Zn15Sn8GeSi8P32 (P-4, #81) by r²SCANh → net spin moment 0.0 Bohr magnetons per atom
LuAP (LuAlO3) (P63/mmc, #194), (10-10) slab by DFT (r2SCAN) → surface energy per unit area 1.1 J/m2
Rb5Ga12Ge14As8 (F-43m, #216) by r²SCAN+rVV10 → atomic volume 24 Å3/atom
silicon diselenide (SiSe2) (P21/c, #14), (100) slab by r²SCAN+D4 → surface energy per unit area 0.1 J/m2